First-principles data

* BaMg2(AsO4)2 (R-3): DFT (r2SCAN) (remark: without LO-TO splitting) highest-frequency Γ mode without LO–TO splitting 909 cm⁻¹
* Ce2Ac2O7 (Fd-3m, no. 227): DFT (r2SCAN) (remark: without LO-TO splitting) highest-frequency Γ mode without LO–TO splitting 623 cm⁻¹